| formula | symmetry | system | observed | method | remark | result |
|---|---|---|---|---|---|---|
| Co2GeSi | Pmn21 | - | - | RPBE | - | density of states within about 0.2 eV of the Fermi energy 0.479 states/eV per atom; spin polarization near the Fermi level -21.59 %; largest single-site spin moment (m$_{max}$) 0.430 Bohr magnetons |
| PdNiSi | #156 | uniaxially strained by +0.5% along [1$\bar{1}$00] | - | optB88-vdW | doubtful: it relaxed to a cell whose proportions differ from the given one's by over 8% | density of states within about 0.2 eV of the Fermi energy 0.421 states/eV per atom; energy relative to the unstrained structure 0.175 meV/atom; uniaxial stress (+ tensile, − compressive) 0.675 GPa |
| FeTaSe4 | - | sheet, +3.6% uniaxial strain along a shortest lattice vector | - | PBE | - | density of states within about 0.2 eV of the Fermi energy 0.298 states/eV per atom; energy relative to the unstrained structure 10.58 meV/atom; uniaxial stress (tension positive) 2.844 N/m |
| Nb$_{2}$CN | #156 | ε$_{biax}$ = +3% in the (0001) plane | - | PBE | - | density of states within about 0.2 eV of the Fermi energy 0.583 states/eV per atom; Fermi velocity averaged over the Fermi surface 4.444 10⁵ m/s |
| Co$_{5}$Cu | #164 | ε$_{biax}$ = +1.6% in the (0001) plane | - | WC | - | density of states within about 0.2 eV of the Fermi energy 1.086 states/eV per atom; spin polarization near the Fermi level -69.61 %; largest single-site spin moment (m$_{max}$) 1.718 Bohr magnetons |
| Li2BiAsO6 | P4/m | - | - | LAK | doubtful | density of states within about 0.2 eV of the Fermi energy 0.037 states/eV per atom |
| Li2AuGe | F-43m | on the lattice of Li2AuSn | - | WC | - | density of states within about 0.2 eV of the Fermi energy 0.287 states/eV per atom; Fermi velocity averaged over the Fermi surface 8.830 10⁵ m/s |
| MnP-type iron arsenide | #62 | +1.5% equibiaxial strain in (100), other strain components zero | - | PBEsol | doubtful | density of states within about 0.2 eV of the Fermi energy 0.367 states/eV per atom |
| Mn2NiCu | R3m | - | - | rev-vdW-DF2 | - | density of states within about 0.2 eV of the Fermi energy 1.232 states/eV per atom; Fermi velocity averaged over the Fermi surface 2.448 10⁵ m/s |
| AgIn | P3m1 | +1.6% uniaxial strain along [0001] | - | LDA | doubtful | density of states within about 0.2 eV of the Fermi energy 0.337 states/eV per atom |
| dizirconium silicide (Zr$_{2}$Si) | #140 | ε$_{biax}$ = +4.5% in the (001) plane | - | r²SCAN | - | density of states within about 0.2 eV of the Fermi energy 0.387 states/eV per atom |
| tetragonal dimanganese antimonide | #129 | - | ordered moment = 3.87 μB (Cu2Sb type, for Mn, Mn II site) | LDA | not the ground state | density of states within about 0.2 eV of the Fermi energy 1.161 states/eV per atom; spin polarization near the Fermi level -25.93 %; largest single-site spin moment (m$_{max}$) 3.388 Bohr magnetons |
| Hf$_{2}$Rh | #140 | - | - | r²SCAN | - | density of states within about 0.2 eV of the Fermi energy 1.103 states/eV per atom |
| CrFeCN | #156 | ε$_{biax}$ = -2.4% in the (0001) plane | - | LDA | - | density of states within about 0.2 eV of the Fermi energy 0.600 states/eV per atom; Fermi velocity averaged over the Fermi surface 2.561 10⁵ m/s; spin polarization near the Fermi level -23.50 %; largest single-site spin moment (m$_{max}$) 1.081 Bohr magnetons |
| Cr2SSe | P3m1 | on the lattice of Mn2SSe | - | PBEsol | - | density of states within about 0.2 eV of the Fermi energy 0.666 states/eV per atom; Fermi velocity averaged over the Fermi surface 2.900 10⁵ m/s; spin polarization near the Fermi level 99.99 %; largest single-site spin moment (m$_{max}$) 3.660 Bohr magnetons |
| WNbIrPt | #25 | lattice parameters set to WMoIrPt values | - | PW91 | - | density of states within about 0.2 eV of the Fermi energy 0.675 states/eV per atom; Fermi velocity averaged over the Fermi surface 4.518 10⁵ m/s |
| PdNi3 | Cmmm | - | - | r²SCAN | - | density of states within about 0.2 eV of the Fermi energy 0.897 states/eV per atom; spin polarization near the Fermi level -68.38 %; largest single-site spin moment (m$_{max}$) 0.910 Bohr magnetons |
| NbSiAs | #129 | - | - | r²SCAN | - | density of states within about 0.2 eV of the Fermi energy 0.184 states/eV per atom |
| B$_{2}$NAs | #8 | lattice parameters set to B$_{2}$NP values | - | PBEsol | - | density of states within about 0.2 eV of the Fermi energy 0.157 states/eV per atom; Fermi velocity averaged over the Fermi surface 5.739 10⁵ m/s |
| Pd2Ir2GeSi | P-6m2 | - | - | BLYP | - | density of states within about 0.2 eV of the Fermi energy 0.512 states/eV per atom |
| face-centered cubic iridium | - | - | - | r²SCAN+rVV10 | - | density of states within about 0.2 eV of the Fermi energy 0.895 states/eV per atom; Fermi velocity averaged over the Fermi surface 8.038 10⁵ m/s |
| MnFePd3Pt3 | Amm2 | - | - | r²SCAN | - | density of states within about 0.2 eV of the Fermi energy 0.623 states/eV per atom; spin polarization near the Fermi level -9.75 %; largest single-site spin moment (m$_{max}$) 4.029 Bohr magnetons |
| SiH4 | Cmcm | on the lattice of GeH4 | - | PBEsol | - | density of states within about 0.2 eV of the Fermi energy 0.145 states/eV per atom |
| zinc blende iron mononitride | - | - | - | PBEsol | - | density of states within about 0.2 eV of the Fermi energy 0.644 states/eV per atom; Fermi velocity averaged over the Fermi surface 3.715 10⁵ m/s |